Calculated properties

DFT-r2SCAN predicts that KAlO2 (space group Fd-3m) has a ρ of 2.56 g/cc, a formation energy with respect to competing phases of 80 meV per atom and an atomisation energy per atom of 5.26 eV atom⁻¹.
DFT-r2SCAN gives BaLaMgRuO6 (space group I-4, No. 82) a ρ of 6.53 g/cc, a formation energy with respect to competing phases of 14 meV per atom and an atomisation energy per atom of 5.76 eV atom⁻¹.
DFT-r2SCAN predicts that ZrTaC2 (space group R-3m, No. 166) has a ρ of 10.26 g/cc, a formation energy with respect to competing phases of -18 meV per atom, an atomisation energy per atom of 8.09 eV atom⁻¹ and a density of states at the Fermi energy of 0.27 per eV per atom.
r²SCAN+rVV10 predicts that AgPbSbTe3 (space group P3m1) has a ρ of 7.53 g/cc, a formation energy with respect to competing phases of 30 meV per atom and an atomisation energy per atom of 2.95 eV atom⁻¹.
DFT-r2SCAN gives Ca2Cd2P3 (space group C2/m, No. 12) a ρ of 4.23 g/cc, a formation energy with respect to competing phases of 28 meV per atom and an atomisation energy per atom of 3.21 eV atom⁻¹.
DFT-r2SCAN predicts that Co3Si2 (space group P-3m1, No. 164) has a ρ of 6.88 g/cc, a formation energy with respect to competing phases of 103 meV per atom, an atomisation energy per atom of 4.98 eV atom⁻¹ and a density of states at the Fermi energy of 0.34 per eV per atom.
r²SCANh predicts that LiAg7Cd4Ge4S16 (space group P1, No. 1) has a ρ of 4.59 g/cc and a formation energy with respect to competing phases of 4 meV per atom.
DFT-r2SCAN gives MoRu2 (space group Cmcm, No. 63) a ρ of 11.63 g/cc, a formation energy with respect to competing phases of 79 meV per atom, an atomisation energy per atom of 6.04 eV atom⁻¹ and a density of states at the Fermi energy of 0.95 per eV per atom.
DFT-r2SCAN gives La2Al2Sn (space group P4/mbm, No. 127) a ρ of 5.50 g/cc, a formation energy with respect to competing phases of 129 meV per atom, an atomisation energy per atom of 4.23 eV atom⁻¹ and a density of states at the Fermi energy of 0.45 per eV per atom.
DFT-r2SCAN predicts that Y2Co (space group C2/m, No. 12) has a ρ of 5.24 g/cc, a formation energy with respect to competing phases of 26 meV per atom, an atomisation energy per atom of 4.37 eV atom⁻¹ and a density of states at the Fermi energy of 0.60 per eV per atom.
r²SCAN+rVV10 predicts that Na2Sn(OH)6 (space group P-3, No. 147) has a ρ of 3.23 g/cc, a formation energy with respect to competing phases of -28 meV per atom and an atomisation energy per atom of 3.92 eV atom⁻¹. Measurements on Na2Sn(OH)6 (R-3) find a density of 3.03 g/cm³ (given as specific gravity).
r²SCANh gives Ti15TcS32 (space group Cm, No. 8) a ρ of 3.24 g/cc and a formation energy with respect to competing phases of 30 meV per atom.
r²SCAN+rVV10 gives Ag3BiTe4 (space group C2/m, No. 12) a ρ of 7.93 g/cc, a formation energy with respect to competing phases of 42 meV per atom, an atomisation energy per atom of 2.82 eV atom⁻¹ and a density of states at the Fermi energy of 0.37 per eV per atom.
r²SCAN+rVV10 predicts that Na2W2O7 (space group Cmc21) has a ρ of 6.43 g/cc, a formation energy with respect to competing phases of -2 meV per atom and an atomisation energy per atom of 5.90 eV atom⁻¹.
DFT-PBEsol predicts that Zr6FeSn2 (space group P-62m, No. 189) has a ρ of 7.49 g/cc, a formation energy with respect to competing phases of -9 meV per atom and a density of states at the Fermi energy of 1.23 per eV per atom.
DFT-r2SCAN predicts that Ta24W7Cu (space group Fm-3m, No. 225) has a ρ of 17.11 g/cc, a formation energy with respect to competing phases of 46 meV per atom, an atomisation energy per atom of 7.84 eV atom⁻¹ and a density of states at the Fermi energy of 0.97 per eV per atom.